First-principles data

formula; space group; case; functional; result
orthorhombic CoNiGeSi; Pmn21; (010) face, 16.0 Å slab; r2SCAN; computed energy band gap 0.00 eV
CaZn2Sb2; P-3m1; (11-20) surface, 6.6 Å film; LDA; electron affinity χ 3.90 eV
rhombohedral SnSb2S2Te2; R3m; freestanding sheet, 1 ML; HSE06; computed Eg (direct) 0.673 eV
orthorhombic Ta2NbC3; Immm; (001) face, 14.1 Å slab; PET-MAD-S 1.6 (machine-learned potential); γ_surf 3.59 J/m^2